| Compound | Method | Remark | Em of the substitutional Cl–Ru vacancy pair [eV] | Migration barrier of the Cl interstitial or interstitialcy [eV] |
|---|---|---|---|---|
| Cl diffusion in bulk hcp Ru | PBEsol | the same calculation in r2SCAN missed its lab check | 2.86 | 0.96 |